| formula | case | functional | remark | oxygen-17 quadrupolar coupling C_Q [MHz] | ηQ |
|---|---|---|---|---|---|
| amorphous InGaZnO₄ (a-InGaZnO₄) | O atom (bonded to 2 Ga and 1 Zn; 3.48 Å from the defect) at interstitial H (charge -1; as a hydroxyl; nearest metals Zn at 2.4 Å, Ga at 2.7 Å, In at 2.8 Å, In at 2.9 Å and Zn at 3.3 Å) | r2SCAN | such values missed their lab check; a learned potential made the glass; metals trap two of the electrons, and in HSE06 such forms are almost never as stable as charge +1; includes a lasting rearrangement of the glass | 4.28 | 0.18 |